Crystal  Symmetry  Case  Functional  Result
PbZn2SeTe2  Cm  -  SCAN  calculated energy gap 0.61 eV
La3Ti2AlO9  P-3m1  +4.5% shear strain between [0001] and [11-20]  SevenNet-0 (machine-learned potential)  E_strain -0.384 meV/atom; shearing stress 2.428 GPa